Simulation summary

[MACE-MPA-0 (machine-learned potential)] Cs2Te3 [Cmc21], +2% [100] uniaxial strain, lateral dimensions fixed: E_strained − E_unstrained = 0.964 meV per atom, uniaxial stress (tension positive) = 0.318 GPa